| Crystal | Symmetry | Method | Absorption of a small sphere in water (400 to 700 nm) [μm²/μm³] | Absorption of a small sphere in water (700 to 1350 nm) [μm²/μm³] |
|---|---|---|---|---|
| NbPt4 | Imma | r²SCAN | 7.5 | 3.0 |
| Th₂CmO₆ | No. 164 | r²SCAN | 4.8 | 2.6 |
| NiTiS₂ | No. 62 | r²SCAN | 15 | 5.4 |
| Pt₅GaSi | No. 123 | r²SCAN | 11 | 3.3 |
| PtAuZn₂ | No. 47 | r²SCAN | 23 | 3.7 |
| Y3TaPt12 | P4/mmm | r²SCAN | 7.9 | 2.8 |
| Sr₂Sn₃ | No. 71 | r²SCAN | 16 | 5.1 |
| PtRhO₂ | No. 166 | r²SCAN | 15 | 8.1 |
| Ti₂Ta | No. 191 | r²SCAN | 13 | 4.7 |
| Zr₂CuGeSi₃ | No. 63 | r²SCAN | 11 | 4.2 |
| Mg₆Rh₅Ga | No. 71 | r²SCAN | 23 | 4.3 |
| PdPtCuGe | No. 216 | r²SCAN | 26 | 5.5 |